formula, space group, theory, remark, magnetic moment [μB per atom]
In2ZnPd3Zr2, "R3m, #160", DFT (r2SCAN), -, 0.0
Mn2NiSe4, "C2/m, #12", r2SCAN+rVV10, -, 0.9
HgSr, "Pm-3m, #221", DFT (r2SCAN), -, 0.0
AuAg2Ba3Sb3, "Cmcm, #63", DFT-PBE, -, 0.0
SbPoCl, "P63mc, #186", r2SCAN+rVV10, -, 0.0
W3Ta2C4, "P63/mmc, #194", DFT (r2SCAN), -, 0.0
SnFeSe2, "P21/c, #14", DFT-PBE, -, 0.0
LaPI, P21/c, r2SCAN+rVV10, -, 0.0
Re6BC2, "P63/mmc, #194", DFT (r2SCAN), -, 0.0
LiZr2OsCu2, P-3m1, DFT (r2SCAN), -, 0.0
Mo2Sm2O7, "Fd-3m, #227", DFT (r2SCAN), 4f moments left out, 0.4
Lu3Ta2O9(OH), Pc, r2SCANh, -, 0.0